Calculated properties

When magnesium cadmium zinc oxide (MgCdZn4O6) in Cm is calculated with DFT-r2SCAN (remark: doubtful: it includes the strain energy of another functional's geometry), the mixing energy relative to MgZn2O3 and CdZn2O3 in the Cmc21 structure is 10.77 meV per atom.